{"compound": "MnGeSe4", "space_group": "C2/m, #12", "system": "at the lattice parameters of MnGeS4", "method": "r2SCAN+rVV10", "magnetic moment per atom [μB per atom]": 0.5}
{"compound": "WIr2Co", "space_group": "I4/mmm, #139", "system": "AFM ↑↑↓↓", "method": "WC", "magnetic moment per atom [μB per atom]": 0.0}
{"compound": "Zr3CrAl2C2", "space_group": "P-3m1", "system": "on the lattice of Zr3NbAl2C2", "method": "DFT-PBEsol", "magnetic moment per atom [μB per atom]": 0.0}
{"compound": "VHf2SeS5", "space_group": "Cm, #8", "system": "at p = 1 GPa", "method": "rVV10+SOC", "magnetic moment per atom [μB per atom]": 0.1}
{"compound": "FeCu7", "space_group": "I4/mmm, #139", "method": "PBEsol+SOC", "magnetic moment per atom [μB per atom]": 0.4}
{"compound": "La2FeRhO6", "space_group": "R-3", "method": "DFT-HSE06", "magnetic moment per atom [μB per atom]": 0.5}
{"compound": "Co2NiCu3Sn2", "space_group": "Pm", "system": "+1% uniaxial strain along [001]", "method": "DFT-PBEsol", "magnetic moment per atom [μB per atom]": 0.2}
{"compound": "MnRhNiZn", "space_group": "Pmmm", "method": "DFT (LDA)", "magnetic moment per atom [μB per atom]": 1.0}
{"compound": "L21 FeNi2Ga", "system": "noncoplanar tetrahedral spin state", "method": "optB86b-vdW", "magnetic moment per atom [μB per atom]": 0.0, "lab value": "FeNi2Ga (orthorhombic martensite): saturation moment per atom 0.792 μB (5 K)"}
{"compound": "BaRuPtO6", "space_group": "P-31c, #163", "method": "DFT-r2SCAN", "magnetic moment per atom [μB per atom]": 0.2}
{"compound": "EuAgTeF", "space_group": "P4/nmm", "system": "on the lattice of EuAgSeF", "method": "DFT-r2SCAN", "magnetic moment per atom [μB per atom]": 1.8}
{"compound": "MnPS3", "space_group": "C2/m", "method": "r2SCAN+rVV10", "magnetic moment per atom [μB per atom]": 0.0}
{"compound": "L12 Fe3Ga", "space_group": "Pm-3m, #221", "system": "-1.5% strain applied along the [111] axis", "method": "DFT-PBEsol", "magnetic moment per atom [μB per atom]": 1.7}
{"compound": "GdCoPbSi2", "space_group": "Fmm2, #42", "method": "HISS", "magnetic moment per atom [μB per atom]": 1.4}
{"compound": "α-Fe", "system": "-0.8% strain applied along the [111] axis", "method": "LDA+SOC", "magnetic moment per atom [μB per atom]": 2.0, "lab value": "unstrained Fe (bcc, Im-3m): saturation moment per atom 2.2 μB"}
{"compound": "Na2Fe2OSe2", "space_group": "I4/mmm, #139", "system": "ferromagnetic alignment", "method": "BLYP", "magnetic moment per atom [μB per atom]": 1.1}